First-principles data

Calculations on rhombohedral Hg4Zn3Se2Te5 (space group R3m) (+1.6% (11-20) biaxial strain) with PET-OMAD-S (machine-learned potential) yield a lowest optical phonon at the zone centre (negative if imaginary) of 14.92 cm⁻¹.

Calculations on trigonal InAl3P4 (space group P3m1) with DFT-PBEsol yield a volume of 21.6 Å³/atom.

Calculations on tetragonal HfSi3C4 (space group P-4m2) with DFT-PBEsol yield an electron effective mass of 0.38 m_e.

Calculations on monoclinic Pt3Se4Te2 (space group C2/m) with optB88-vdW yield a formation energy of -0.36 eV/atom.

Calculations on Hf3TiPd2 (space group P4mm) with DFT-r2SCAN yield a volume of 18.5 Å³/atom.

With PET-OMat-S (machine-learned potential), we obtain for rhombohedral Ba2PdLi (space group R3m) (lattice fixed to that of Ba2NiLi) (remark: without LO-TO splitting) a highest zone-center phonon of 338 cm-1.

Calculations on tetragonal TaAsO5 (space group P4/nmm) with WC (remark: doubtful: it includes the strain energy of another functional's geometry) yield a formation energy of -1.99 eV/atom.

Calculations on tetragonal Ag2CdSe4 (space group I41/a) (P = 6 GPa) with DFT-PBEsol (remark: without LO-TO splitting) yield a highest zone-center phonon of 236 cm-1.